- monoclinic HgMnBr6 (space group C2/m, monoclinic): HSE06 hybrid DFT largest spin moment on one atom 3.619 μB
- tetragonal Mg2BeZn2Te5 (space group I-4m2, tetragonal), -0.8% uniaxial strain along [110]: HSE06 hybrid DFT (remark: doubtful: the cell may not be fully relaxed) mean transverse strain 0.180 %
- orthorhombic CaCu2O3 (space group Pmmn, orthorhombic), +0.5% biaxial strain in the (001) plane: HSE06 hybrid DFT volume 12.4 Å³/atom
- vacancy-ordered double perovskite Rb2SeBr6, +1.2% uniaxial strain along [111]: r2SCAN meta-GGA (remark: doubtful) mean electron effective mass 0.39 m_e
- Au2CuSn (space group P4/mmm): DFT-LDA formation energy -0.01 eV/atom
- trigonal Au4Ga3Bi3 (space group P3m1, trigonal): DFT (PBEsol) density of states within about 0.2 eV of the Fermi level 0.389 states/eV per atom, shear modulus (Hill average) 12.52 GPa, Young's modulus (Hill average) 35.70 GPa, elastic constant C11 103.6 GPa, elastic constant C12 76.85 GPa, elastic constant C13 66.42 GPa
- cubic VMn2 (space group Fd-3m, cubic): HSE06 hybrid DFT calculated band gap 0.00 eV
- InGeP (space group P63mc): DFT-LDA density of states within about 0.2 eV of the Fermi level 0.422 states/eV per atom
- La2Cu2AlInGa4 (space group Pmm2), +1.5% biaxial strain in the (100) plane: HSE06 hybrid DFT volume 20.5 Å³/atom
- V5Pt (space group C2/m): HSE06 hybrid DFT bulk modulus 237 GPa
- monoclinic As2SSe2 (space group C2/m, monoclinic): MN12-SX mean electron effective mass 0.20 m_e
- triclinic CaTiSiGeO7 (space group P1, triclinic): HSE06 hybrid DFT volume 11.9 Å³/atom
- tetragonal Ti2VAu (space group P4/mmm, tetragonal): RPA@r2SCAN energy relative to the P42/mmc structure 12.67 meV/atom
- FeNi2Te4 (space group C2/m): DFT (PBEsol) mean distance from the Ni site to its 7 nearest neighbours 2.613 Å
- Pd6Pt (space group C2/m), on the lattice of Rh6Pt: optB86b-vdW calculated band gap 0.00 eV
- tetragonal Ti2Co3Ni2Al3 (space group P4mm, tetragonal): DFT (PBEsol) spin polarisation near the Fermi level 2.80 %
- triclinic C10H12N2O8Te2 (space group P-1, triclinic): rVV10 (remark: doubtful) mean electron effective mass 3.08 m_e
- monoclinic Ta2IrAl5 (space group C2/m, monoclinic): DFT-LDA density of states within about 0.2 eV of the Fermi level 0.531 states/eV per atom
- rhombohedral In5NAs2Sb2 (space group R3m, rhombohedral): r2SCAN meta-GGA density 5.754 g/cm³, mean distance to the nearest neighbour 2.544 Å, lattice constant a 4.288 Å, lattice constant c 53.37 Å, mean distance from the In site to its first shell of neighbours 2.637 Å
- Sn4Ge2Se3Te3 (space group P2/m), -0.5% biaxial strain in the (001) plane: HSE06 hybrid DFT calculated band gap 0.00 eV
- tetragonal CoPtAg2Al4 (space group P4mm, tetragonal): PBEsol+DMFT largest lasting moment of a d shell in the paramagnet 0.329 μB, largest instantaneous moment of a d shell 1.323 μB, mass enhancement of the quasiparticles 1.370
- Sn2Mg2SSe3 (space group P3m1): HSE06 hybrid DFT calculated smallest direct gap 1.853 eV
- Co3AuSn6 (space group R-3m): HSEsol density of states within about 0.2 eV of the Fermi level 0.340 states/eV per atom
- tetragonal Ta4AlGe (space group I422, tetragonal): HSE06 hybrid DFT volume 16.8 Å³/atom